Simulation summary

## Bi adatom on Ta(100)
r²SCAN+rVV10 results
distance to the closest Ta atom at the energetically most favorable site: 2.95 Å
vertical adatom height in the most favourable adsorption site, referenced to the clean surface's outermost atom: 1.76 Å
net atomic charge from Bader analysis at the most stable site: -0.87 e
magnitude of the Hirshfeld atomic spin population N↑ − N↓ of the adatom at the minimum-energy site: 0.00 μB